First-principles data

DFT (LDA) gives Ca<sub>3</sub>Mg<sub>2</sub>Al (P4/mmm, tetragonal) a DOS near E<sub>F</sub> (about ±0.4 eV) of 0.691 states/eV per atom. HSE12s gives ordered ZrAgAl<sub>0.5</sub>Ga<sub>0.5</sub> (P-6m2, hexagonal) a DOS near E<sub>F</sub> (about ±0.4 eV) of 0.508 states/eV per atom. N12 gives ordered Hf<sub>0.5</sub>Ti<sub>0.5</sub>Ta<sub>4</sub>Mo (P-1, triclinic) a DOS near E<sub>F</sub> (about ±0.4 eV) of 1.237 states/eV per atom and an excess enthalpy over a mechanical mixture of C2/m TiTa<sub>4</sub>Mo and C2/m HfTa<sub>4</sub>Mo of 6.410 meV per atom. DFT-r2SCAN predicts that La<sub>6</sub>SbPSe<sub>4</sub> (C2/m, monoclinic) has a DOS near E<sub>F</sub> (about ±0.4 eV) of 0.487 states/eV per atom. DFT-HSE06 gives Y<sub>2</sub>GeSe (R-3m, rhombohedral) a DOS near E<sub>F</sub> (about ±0.4 eV) of 0.149 states/eV per atom. BEEF-vdW gives AlB2-type zirconium diboride a DOS near E<sub>F</sub> (about ±0.4 eV) of 0.106 states/eV per atom. DFT-HSE06 predicts that IrCo<sub>2</sub>Ga<sub>3</sub> (P4/mmm, tetragonal) has a DOS near E<sub>F</sub> (about ±0.4 eV) of 0.297 states/eV per atom, a near-E<sub>F</sub> spin polarization of -33.33 % and a largest local magnetic moment (spin contribution) of 1.343 μB. DFT-HSE06 gives CuNb<sub>2</sub>S<sub>5</sub>O (P1, triclinic) a DOS near E<sub>F</sub> (about ±0.4 eV) of 0.189 states/eV per atom and an excess enthalpy over a mechanical mixture of P-1 CuNb<sub>2</sub>O<sub>6</sub> and P-1 CuNb<sub>2</sub>S<sub>6</sub> of 35.22 meV per atom.